First-principles data

inverse spinel NiFe2O4 [Imma] by r²SCAN+U → phonon mean free path at 50% cumulative lattice thermal conductivity at room temperature (BTE, r2SCAN+U) 176.6 nm, four-phonon contribution to the total scattering rate of heat-carrying phonons at room temperature (BTE, r2SCAN+U) 3.6 %, ratio of polycrystalline (50 nm grains) to single-crystal lattice thermal conductivity at room temperature in r2SCAN+U 31.1 %
Dy2MnPtO6 [No. 14] by r²SCAN+U → phonon mean free path at 50% cumulative lattice thermal conductivity at room temperature (BTE, r2SCAN+U) 24.4 nm, four-phonon contribution to the total scattering rate of heat-carrying phonons at room temperature (BTE, r2SCAN+U) 21.0 %
Bi2NiO6 [No. 136] by r²SCAN+U → phonon mean free path at 50% cumulative lattice thermal conductivity at room temperature (BTE, r2SCAN+U) 53.0 nm, four-phonon contribution to the total scattering rate of heat-carrying phonons at room temperature (BTE, r2SCAN+U) 7.0 %
MnZrO3 [R3c] by r²SCAN+U → phonon mean free path at 50% cumulative lattice thermal conductivity at room temperature (BTE, r2SCAN+U) 47.8 nm, four-phonon contribution to the total scattering rate of heat-carrying phonons at room temperature (BTE, r2SCAN+U) 7.2 %, relative increase in r²SCAN+U κph at room temperature with isotope scattering switched off 0.35 %
zinc-blende CoO [No. 216] by r²SCAN+U → phonon mean free path at 50% cumulative lattice thermal conductivity at room temperature (BTE, r2SCAN+U) 133.9 nm, four-phonon contribution to the total scattering rate of heat-carrying phonons at room temperature (BTE, r2SCAN+U) 20.3 %
TlCrP2O7 [No. 14] by r²SCAN+U → phonon mean free path at 50% cumulative lattice thermal conductivity at room temperature (BTE, r2SCAN+U) 2.6 nm, four-phonon contribution to the total scattering rate of heat-carrying phonons at room temperature (BTE, r2SCAN+U) 18.0 %
SrCu3O4 [No. 223] by r²SCAN+U → phonon mean free path at 50% cumulative lattice thermal conductivity at room temperature (BTE, r2SCAN+U) 38.1 nm, four-phonon contribution to the total scattering rate of heat-carrying phonons at room temperature (BTE, r2SCAN+U) 4.0 %
CuZn2V2O8 [No. 2] by r²SCAN+U → phonon mean free path at 50% cumulative lattice thermal conductivity at room temperature (BTE, r2SCAN+U) 37.9 nm, four-phonon contribution to the total scattering rate of heat-carrying phonons at room temperature (BTE, r2SCAN+U) 9.0 %
Li5Ni2(PO4)3 [No. 2] by r²SCAN+U → phonon mean free path at 50% cumulative lattice thermal conductivity at room temperature (BTE, r2SCAN+U) 12.6 nm, four-phonon contribution to the total scattering rate of heat-carrying phonons at room temperature (BTE, r2SCAN+U) 14.4 %
LiNi3O4 [No. 12] by r²SCAN+U → phonon mean free path at 50% cumulative lattice thermal conductivity at room temperature (BTE, r2SCAN+U) 44.9 nm, four-phonon contribution to the total scattering rate of heat-carrying phonons at room temperature (BTE, r2SCAN+U) 9.2 %
eskolaite (Cr2O3) by r²SCAN+U → phonon mean free path at 50% cumulative lattice thermal conductivity at room temperature (BTE, r2SCAN+U) 120.9 nm, four-phonon contribution to the total scattering rate of heat-carrying phonons at room temperature (BTE, r2SCAN+U) 1.9 %
monoclinic NiWO4 by r²SCAN+U → phonon mean free path at 50% cumulative lattice thermal conductivity at room temperature (BTE, r2SCAN+U) 37.9 nm, four-phonon contribution to the total scattering rate of heat-carrying phonons at room temperature (BTE, r2SCAN+U) 4.0 %